Crystal; Space group; System; Functional; Remark; Energy of formation [eV per atom]
W2VSnS8; Imm2; -; r2SCAN+rVV10; doubtful: it includes the strain energy of another functional's geometry; -0.75
CdB2Te4; I422; -; PET-OMat-S (machine-learned potential); -; 0.22
HfSc2Cu; P4/mmm; -; GGA-PBEsol; -; -0.10
HfW3N2; P4mm; -; rSCAN; doubtful: it includes the strain energy of another functional's geometry; -0.71
CdSr2O3; C2/m; -; WC; doubtful: it includes the strain energy of another functional's geometry; -2.21
NiPt3; P4/mmm; -; OFR2; not the ground state; -0.06
KAuCdS2; P2/c; -; r2SCAN+rVV10; doubtful: it includes the strain energy of another functional's geometry; -0.86
HfPtO4; Cmmm; started as P2/m; RPA@r2SCAN; -; -2.10
BaLa5S8; I-4; -; TM; -; -2.34
Rh3Co5; Pmm2; -; GGA-PBEsol; -; 0.05
CrPt4Au3; I4/mmm; -; PET-OMat-S (machine-learned potential); -; -0.04
PbGe3; I-42d; -; PET-OMat-S (machine-learned potential); -; 0.15
SrPtTeO6; P312; -; SevenNet-l3i5 (machine-learned potential); -; -1.41
Ag7Ga3; C2/m; -; r2SCAN meta-GGA; -; 0.02
Cs2PF6; Fm-3m; -; AM05; doubtful: it includes the strain energy of another functional's geometry; -2.51
Zn3Ga3Si2TaO14; P321; -; HSE06 hybrid DFT; -; -2.18